Calculations on an antiparallel bilayer of SnS2 midway between AbC AcB and AbC BaC stacking (sites lettered from the bottom, anions in capitals, doped by two symmetric gates, carriers at 300 K, atoms held fixed) with r2SCAN+rVV10 (remark: not checked against measurements) yield an electronic free energy relative to AbC AcB stacking with 3×10¹³ electrons per cm² of 15.03 meV per unit cell.
Calculations on an antiparallel bilayer of PtS2 midway between AbC AcB and AbC BaC stacking (sites lettered from the bottom, anions in capitals, doped by two symmetric gates, carriers at 300 K, atoms held fixed) with rev-vdW-DF2 (remark: not checked against measurements) yield an electronic free energy relative to AbC AcB stacking with 3×10¹³ electrons per cm² of 24.41 meV per unit cell.
Calculations on an antiparallel ZrSe2 homobilayer with an interlayer registry midway between AbC AcB and AbC BaC (anions in capital letters, lowest plane first, gate-doped equally from both sides, carrier distribution at 300 K, atoms not allowed to move) with rev-vdW-DF2 (remark: not checked against measurements) yield an electronic free energy relative to AbC AcB stacking with 3×10¹³ electrons per cm² of 12.83 meV per unit cell.
Calculations on an antiparallel bilayer of HfSe2 midway between AbC AcB and AbC BaC stacking (sites lettered from the bottom, anions in capitals, doped by two symmetric gates, carriers at 300 K, atoms held fixed) with rev-vdW-DF2 (remark: not checked against measurements) yield an electronic free energy relative to AbC AcB stacking with 3×10¹³ electrons per cm² of 12.89 meV per unit cell.